Computed values

formula & symmetry & system & method & mean density of states in a window of roughly ±0.2 eV centred on E$_F$ [states/eV per atom] \\
\hline
ScTaB2 & Pmn21 & (110) surface, 8.4 Å film & GGA-PBEsol & 0.524 \\
MnP-type WP & Pnma & (100) surface, 5.8 Å film & GGA-PBE & 0.556 \\